DFT results

r²SCAN+rVV10 with HSE06 band edges run on cubic CeO2(110) on top of tetragonal AlInP2(100) [zincblende (110)] finished: valence offset (film less substrate) = -2.42 eV, conduction offset (film less substrate) = -1.13 eV
DFT (r2SCAN) run on interfacial H interstitial, TiSi(101) on Si(001), 1.69·10¹⁴ at./cm² (remark: an idealized interface; this method failed its lab check) finished: segregation energy (from the interior of Si) = -1.48 eV, segregation energy (from the interior of TiSi) = 0.01 eV, partition energy (inside TiSi less inside Si) = -1.48 eV, shift of the electron barrier (doped less clean) = -0.04 eV